Calculated properties

tetragonal Cu2CaSiS4 (I-42m, no. 121) by DFT (LDA) -> wavenumber of the lowest-lying optical phonon at the Brillouin zone centre (negative if imaginary) 53.59 cm^-1
CrB-type calcium monosilicide, -3% uniaxial strain along [100] by DFT-HSE06 -> wavenumber of the lowest-lying optical phonon at the Brillouin zone centre (negative if imaginary) 155.3 cm^-1
trigonal In3NAs2 (P3m1, no. 156), +1% biaxial strain in the (10-10) plane by PET-MAD-S 1.6 (machine-learned potential) -> wavenumber of the lowest-lying optical phonon at the Brillouin zone centre (negative if imaginary) 37.45 cm^-1
trigonal Ca-Au-Ag-Zn compound CaAu2AgZn2 (P-3m1, no. 164), -1% biaxial strain in the (0001) plane by DFT-HSE06 -> wavenumber of the lowest-lying optical phonon at the Brillouin zone centre (negative if imaginary) 57.34 cm^-1
Ag2HgGeS2TeSe (P1), on the lattice of Ag2HgSnS2TeSe by MACE-MPA-0 (machine-learned potential) -> wavenumber of the lowest-lying optical phonon at the Brillouin zone centre (negative if imaginary) 18.20 cm^-1
cubic Nb-Ir-Pb compound NbIrPb (F-43m, no. 216) by optB88-vdW -> wavenumber of the lowest-lying optical phonon at the Brillouin zone centre (negative if imaginary) 152.3 cm^-1
CdSc2Ag (P4/mmm), on the lattice of CdY2Ag by WC -> wavenumber of the lowest-lying optical phonon at the Brillouin zone centre (negative if imaginary) 64.21 cm^-1
ZnIn2ZrN4 (I-4), on the lattice of ZnSc2ZrN4 by DFT-r2SCAN -> wavenumber of the lowest-lying optical phonon at the Brillouin zone centre (negative if imaginary) 129.7 cm^-1
rhombohedral scandium gallium nitride (Sc6GaN7) (R-3, no. 148) by DFT-r2SCAN -> wavenumber of the lowest-lying optical phonon at the Brillouin zone centre (negative if imaginary) 127.3 cm^-1, isotropic average of the lattice thermal conductivity tensor at 300 K 6.594 W m⁻¹ K⁻¹, κL (⊥ c, 300 K) 6.463 W m⁻¹ K⁻¹, c-axis phonon thermal conductivity κph at T = 300 K 6.858 W m⁻¹ K⁻¹, direction-averaged lattice contribution to the thermal conductivity at 300 K with every element isotopically pure 6.601 W m⁻¹ K⁻¹
sudovikovite (platinum diselenide), +0.75% shear strain between [11-20] and [0001] by r²SCAN+D3(BJ) -> wavenumber of the lowest-lying optical phonon at the Brillouin zone centre (negative if imaginary) 176.7 cm^-1
monoclinic titanium triselenide (TiSe3) (P21/m, no. 11), +1.2% shear strain between [010] and [100] by rVV10 -> wavenumber of the lowest-lying optical phonon at the Brillouin zone centre (negative if imaginary) 39.68 cm^-1
tetragonal Hf-In-Al compound HfIn2Al (I-4m2, no. 119) by PET-OMat-S (machine-learned potential) -> wavenumber of the lowest-lying optical phonon at the Brillouin zone centre (negative if imaginary) 72.21 cm^-1